DFT results

Hf1 S3 Se1 Zr1 (Pm, no. 6), chlorine at the sulfur position (Cl_{S}) (site 3 of 3), 1/12 substitution by PBE+D3(BJ) => energy of substitution -0.27 eV
Ca1 Ni1 P2 Zn1 (I4̄m2, no. 119), platinum at the nickel position (Pt_{Ni}), 1/5 substitution by DFT-PBE (remark: doubtful: it includes the strain energy of another functional's geometry) => energy of substitution -0.20 eV